tetragonal CHN, P = 2 GPa by rVV10 -> calculated smallest direct gap 5.961 eV
NaTlIn2Cl4 [P2/m] by hybrid DFT (HSE06) -> calculated smallest direct gap 2.035 eV
C10H8Br2Cl2N2Pd [P-1, no. 2] by DFT-LDA -> calculated smallest direct gap 2.403 eV
C10H5Cl2NO2 [P-1, no. 2], P = 2 GPa by PBE0 -> calculated smallest direct gap 4.438 eV